DFT results

r²SCAN shifted to the HSE06 gap gives LuGaO3 [P63/mmc] a RI at 589 nm (polarization ⊥ c) of 1.97 and a refractive index at 589 nm for light polarized along c of 1.94.